{"compound": "N migration (inward) at IrSi(011) (Si termination)", "system": "axes b < a < c, the most weakly bound atom of an adsorbed layer of 5.1 N atoms/nm² (4 per cell), with the others left on the surface, from its most stable site up to 2.15 Å deep to that 2.15 to 4.3 Å deep", "method": "r2SCAN+rVV10 + harmonic transition-state theory on rescaled rev-vdW-DF2 geometries and vibrations", "remark": "not checked against measurements; the layer reconstructs the surface, and other reconstructions may be lower; a whole plane shifted sideways, so it may depend on the slab's size; metastable, as a structure with another adatom moved lies lower", "decadic logarithm of the 200 °C rate coefficient in s⁻¹": -6.3, "decadic logarithm of the 300 °C rate coefficient in s⁻¹": -2.9, "decadic logarithm of the 400 °C rate coefficient in s⁻¹": -0.5}
{"compound": "thermal ALD Rh on Rh(100), pulse sequence [RhCl(CO)2]2 → O2", "system": "doses: 10 Pa for 2 s then 100 Pa for 10 s, with 5 s purges", "method": "a mean-field microkinetic model on r2SCAN+rVV10//rev-vdW-DF2 (worse than guessing on published processes)", "remark": "this model missed its lab check; the model has no sink for the precursor's carbon, so any that stays limits growth; saturation is unsure, as dense layers rebuild the surface; unlimited, CVD-like growth from an endless supply of gas", "net per-cycle Rh growth at 400 °C [atoms/nm²]": 130}
{"compound": "gaseous ZnClBr", "system": "name: bromochlorozinc", "method": "G0W0@ωB97X-D3(BJ)//ωB97X-D3(BJ)", "EB of occupied level 1 (numbered from the HOMO, degenerate levels grouped) [eV]": 11.2}
{"compound": "clean (-111) face of HfO2 in the monoclinic phase", "system": "C atom (bonded to H and 3 F) of intact adsorbed CHF3, coverage 0.76 per nm²", "method": "PBEsol ΔSCF on r2SCAN+rVV10 geometries", "remark": "its lab check passed, but had no case like this; less sure, as electrons probably drifted into a level that the hole pulls down", "C 1s binding energy (referenced to the vacuum level of the adsorbate-free surface, calibrated to one measured line) [eV]": 297.65}
{"compound": "reaction Ti(N(CH3)2)3(Cp)* + H* → Ti(N(CH3)2)3* + CpH* on Si/Ti-terminated C54-TiSi2(131) (axes a < b < c)", "method": "r2SCAN+rVV10//rev-vdW-DF2", "remark": "this method puts whole depositions too far uphill; an adsorbate's ring lies on the surface, and has nearly left its metal", "reaction energy relative to isolated adsorbed species, without coadsorbate interactions [eV]": -2.06}
{"compound": "Ta3N5 with an amorphous structure", "system": "one N2 molecule, at one cell's lowest site, centred 2.44 Å from the nearest atom of the undisturbed glass, closest contact N to Ta 2.23 Å", "method": "rev-vdW-DF2 on r2SCAN+rVV10 geometries", "remark": "not checked against measurements; a learned potential made the glass; bonds of the glass change; for the intact gas, which may also react with the glass", "solution energy E_sol (gas-phase reference, negative = bound) [eV]": 1.63}
{"compound": "CH3CHOH adsorbed on Ru(0001) precovered with 1.3 hfac per nm²", "system": "1.59 nm² cell, hfac: hexafluoroacetylacetonate", "method": "r2SCAN+rVV10//rev-vdW-DF2", "remark": "the same calculation in rev-vdW-DF2 missed its lab check on clean surfaces", "ΔE_form with CH4, H2O and H2 gases as the energy reference [eV]": 1.05}
{"compound": "Se1 Zn1", "system": "Ti_Zn, in its lowest form at each charge", "method": "DD-r2SCAN", "remark": "not checked against measurements", "(+1/0) level relative to the valence band maximum [eV]": 1.45, "pressure coefficient of ε(+1/0) − EV [meV/GPa]": -3, "pressure coefficient of EC − ε(+1/0) [meV/GPa]": 73, "measured": "Se1 Zn1 (F-43m): defect level above the valence band 1.75 eV (for Ti, donor (0/+), substitutional on cation site)"}
{"compound": "H:Si0.5Ge0.5(100)-2×1 with one terminal H on each of the two atoms of every dimer", "system": "one impact of a neutral 25 eV Ar atom, incident along the normal, on a line that passes 0.67 Å from H 1.4 Å above the top and 1.18 Å from Ge at the top, slab at 0 K, at the moment of the greatest force on the projectile", "method": "HSE06 on r2SCAN geometries", "remark": "not checked against measurements; one trajectory, not a mean", "PE vs. resting slab + distant projectile [eV]": 9.89}
{"compound": "amorphous In-Ga-Zn oxide (In:Ga:Zn = 3:2:1)", "system": "O atom (bonded to 2 In and 1 Ga; 3.30 Å from the defect) at an O vacancy with one H 2.9 Å away (charge -1; as H on metal; the missing O was bonded to 1 In, 1 Ga and 2 Zn; the metals nearest to the vacant site are Ga at 1.7 Å, In at 1.9 Å, Zn at 2.2 Å, Zn at 2.3 Å and In at 3.6 Å)", "method": "LAK on r2SCAN geometries", "remark": "such values missed their lab check; a learned potential made the glass; it may ionize in a larger cell; metals trap two of the electrons, and in HSE06 such forms are almost never as stable as charge +1", "¹⁷O C_Q [MHz]": 3.72}
{"compound": "amorphous indium-zinc oxide (5:1 In:Zn)", "system": "O atom (bonded to 3 In; 2.91 Å from the defect) at an O vacancy with one H 4.1 Å away (charge +1; as H on metal; the missing O was bonded to 4 In; the metals nearest to the vacant site are In at 2.2 Å, In at 2.3 Å, In at 2.5 Å, In at 2.7 Å and Zn at 2.9 Å)", "method": "r²SCAN", "remark": "such values missed their lab check; a learned potential made the glass", "¹⁷O C_Q [MHz]": 6.12, "quadrupole asymmetry parameter η": 0.75}
{"compound": "clean AlN(0001)-(2×2) surface with Al adatoms", "system": "neutral As atom on N's site, 1.00 nm² cell", "method": "rev-vdW-DF2//r2SCAN+rVV10", "remark": "r2SCAN+rVV10 missed its lab check; includes a rearrangement of the surface", "segregation energy from the sixth atomic layer to the second atomic layer (negative if favourable) [eV]": -2.70, "segregation energy from the sixth atomic layer to the fourth atomic layer (negative if favourable) [eV]": -0.69}
{"compound": "polar Pca2₁ ZrO2 containing In on 6.25% of cation sites together with compensating O-site vacancies on 1.56% of O sites", "system": "(111) film at 0% biaxial strain, one quasi-random Zr30In2O63 cell, uniform polarization reversal through the tetragonal structure", "method": "r2SCAN+rVV10", "average relative displacement of anions and cations on polarization reversal [angstrom]": 0.543, "average effective charge carried by an anion during switching [e]": -1.97}
{"compound": "glassy Ga2O3", "system": "O atom (bonded to 3 Ga; to 4 Ga without the defect; 3.60 Å from the defect) at an O vacancy (charge 0; the missing O was bonded to 4 Ga; nearest metals Ga at 2.0 Å, Ga at 2.1 Å, Ga at 2.3 Å, Ga at 2.3 Å and Ga at 3.1 Å)", "method": "LAK on r2SCAN geometries", "remark": "such values missed their lab check; a learned potential made the glass", "¹⁷O C_Q [MHz]": 4.79}
{"compound": "α-cristobalite SiO2(101) with 4.9 single silanols per nm²", "system": "reaction O-H* + ZrBr4 → O-ZrBr3* + HBr (first ligand exchange), 1.63 nm² cell", "method": "rev-vdW-DF2//r2SCAN+rVV10", "remark": "r2SCAN+rVV10 missed its lab check on barriers", "forward barrier from the adsorbed state [eV]": 0.64, "ΔETS (vs. separated reactants) [eV]": -0.29, "Eb,rev from an intermediate state [eV]": 0.53, "overall Ea (max. rise from any state to a later state, incl. desorption) [eV]": 0.64}
{"compound": "alpha-Al2O3", "space_group": "R-3c", "system": "Tc on Al's site, charge +1, spin 3/2, about C3 symmetry, nucleus: Tc with 6 O at 1.96 to 2.00 Å, part of the defect and with the most spin", "method": "r2SCAN on HSE06 geometries", "remark": "not checked against measurements", "eQV_zz/h for the technetium-99 nucleus [MHz]": -2.72}